{"compound": "Al(C2H5)2I* → Al(C2H5)I* + C2H5* on D0₂₃ ZrAl3(110) (Al-terminated)", "method": "harmonic transition-state theory on r2SCAN+rVV10//rev-vdW-DF2", "remark": "the same calculation in rev-vdW-DF2 missed its lab check on barriers; no saddle, as the path falls straight to the products; a reactant or product has no intact minimum; further bonds break past the saddle", "log10 of the reverse reaction rate per site in s⁻¹ at unit coverages and 300 °C": 10.7}
{"compound": "ligand-dissociation step Rh(cyclo[CCHCHCHCH])* ⟶ Rh* + cyclo[CCHCHCHCH]* at the Rh(100) surface", "method": "harmonic transition-state theory on rev-vdW-DF2", "remark": "this method missed its lab check on barriers; the saddle has no imaginary mode on a rigid slab", "log10 of the reverse reaction rate per site in s⁻¹ at unit coverages and 300 °C": 12.1}
{"compound": "CH3CH2OH* dissociation to CH3CH2O* + H* on CO/Mo(110) with 10.7 CO species/nm²", "system": "surface cell area 1.12 nm²", "method": "harmonic transition-state theory on RPBE//rev-vdW-DF2", "log10 of the reverse reaction rate per site in s⁻¹ at unit coverages and 300 °C": 3.1}
{"compound": "elementary step HCHO(ad) → HCO(ad) + H(ad) on acac-modified Ru(0001) (ligand density 2.5 nm⁻²)", "system": "1.59 nm² cell, acac: acetylacetonate", "method": "harmonic transition-state theory on optB88-vdW//rev-vdW-DF2", "remark": "the same calculation in rev-vdW-DF2 missed its lab check on clean surfaces' barriers; an adsorbed state may be short-lived", "log10 of the reverse reaction rate per site in s⁻¹ at unit coverages and 300 °C": 3.6}
{"compound": "reaction CH3CNC(CH)CH2* → CH2C(CH)N* + CH3C* on Al/Cu-terminated θ-CuAl2(101)", "method": "harmonic transition-state theory on r2SCAN+rVV10//rev-vdW-DF2", "remark": "the same calculation in rev-vdW-DF2 missed its lab check on barriers; the surface itself rearranges; a lower minimum than the products' lies just after the saddle", "log10 of the reverse reaction rate per site in s⁻¹ at unit coverages and 300 °C": -0.3}
{"compound": "reaction Ni(dmap)2* → Ni(dmap)* + dmap* on Ni/Si-terminated NiSi(111) precovered with 10.4 O per nm²", "system": "1.54 nm² cell, dmap: 1-dimethylamino-2-propoxide", "method": "harmonic transition-state theory on r2SCAN+rVV10//rev-vdW-DF2", "remark": "the same calculation in rev-vdW-DF2 missed its lab check on clean surfaces' barriers; the surface itself rearranges; the layer rearranges into a lower form than its reference; the layer has a lower arrangement that the search missed; the barrier may be far too high, as the path may not begin at the reactant's lowest pose; counts from the reactant's rearranged layer; the top may be too high, as its layer is in a higher form than the reactant's; may include a further rebuilding of the surface; a lower path may have been missed", "log10 of the reverse reaction rate per site in s⁻¹ at unit coverages and 300 °C": -30.2}
{"compound": "SiHF3(ads) → SiF3(ads) + H(ads) on the Ir(100) surface", "method": "harmonic transition-state theory on RPBE//rev-vdW-DF2", "remark": "it probably has a faster way to split; no saddle was found on the path; a reactant or product has no intact minimum", "log10 of the reverse reaction rate per site in s⁻¹ at unit coverages and 300 °C": 1.4}
{"compound": "SiH2I2(ads) → SiHI2(ads) + H(ads) on Si-terminated tetragonal WSi2(112), CH3-precovered at 4.8 nm⁻²", "system": "surface cell area 1.24 nm²", "method": "harmonic transition-state theory on RPBE//rev-vdW-DF2", "remark": "the surface itself rearranges; the layer rearranges into a higher form than its reference, and a lower one may exist", "log10 of the reverse reaction rate per site in s⁻¹ at unit coverages and 300 °C": 6.1, "log10(s_r) at 300 °C, with s_r the reactive sticking coefficient without blocking by the layer": -23.7}
{"compound": "reaction Si2Cl6* → 2 SiCl3* on Ni-terminated δ-Ni2Si(100) (axes b < a < c) precovered with 13.4 Si per nm²", "system": "surface cell area 1.05 nm²", "method": "harmonic transition-state theory on r2SCAN+rVV10//rev-vdW-DF2", "remark": "the same calculation in rev-vdW-DF2 missed its lab check on clean surfaces' barriers; the surface itself rearranges; a lower path, on which other bonds change too, may exist; only an estimate, as no saddle converged", "log10 of the reverse reaction rate per site in s⁻¹ at unit coverages and 300 °C": -14.4}
{"compound": "dissociation of adsorbed Ni(PF3) into adsorbed Ni and adsorbed PF3 on the Al-terminated Ni2Al3(10-11) surface", "method": "harmonic transition-state theory on optB88-vdW//rev-vdW-DF2", "remark": "the same calculation in rev-vdW-DF2 missed its lab check on barriers; an adsorbate has partly split; the barrier may be too low, as DFT didn't follow the whole path; an earlier saddle may be higher", "log10 of the reverse reaction rate per site in s⁻¹ at unit coverages and 300 °C": 2.1}
{"compound": "reaction Al(CH3)3* → Al(CH3)2* + CH3* on Al/Ni-terminated NiAl(110) precovered with 7.5 CH3 per nm²", "system": "surface cell area 0.94 nm²", "method": "harmonic transition-state theory on RPBE//rev-vdW-DF2", "remark": "the layer rearranges into a higher form than its reference, and a lower one may exist; an adsorbed state may be short-lived; the layer rearranges into a lower form than its reference; the layer has a lower arrangement that the search missed; the barrier may be too high, as the path starts above the reactants' lowest state; the saddle has no imaginary mode on a rigid slab", "log10 of the reverse reaction rate per site in s⁻¹ at unit coverages and 300 °C": 2.9}
{"compound": "the reaction SiHCl3* → SiHCl2* + Cl* on Si-terminated tetragonal MoSi2(112) precovered with 6.5 Br per nm²", "system": "1.24 nm² cell", "method": "harmonic transition-state theory on rev-vdW-DF2", "remark": "this method missed its lab check on clean surfaces' barriers; the surface itself rearranges; the layer rearranges into a higher form than its reference, and a lower one may exist; the layer has a lower arrangement that the search missed; the barrier may be too high, as the path starts above the reactants' lowest state; counts from the reactant's rearranged layer; the top may be too high, as its layer is in a higher form than the reactant's", "log10 of the reverse reaction rate per site in s⁻¹ at unit coverages and 300 °C": -5.1}
{"compound": "TiSi2(131) surface step SiBr3I(ad) → SiBr3(ad) + I(ad) (Strukturbericht C54, Si/Ti-terminated, cell edges a < b < c)", "method": "harmonic transition-state theory on r2SCAN+rVV10//rev-vdW-DF2", "remark": "the same calculation in rev-vdW-DF2 missed its lab check on barriers; it probably has a faster way to split; no saddle, as the path falls straight to the products", "log10 of the reverse reaction rate per site in s⁻¹ at unit coverages and 300 °C": -0.3, "log₁₀ of the surface reaction probability per collision from the gas phase at 300 °C": 0.0}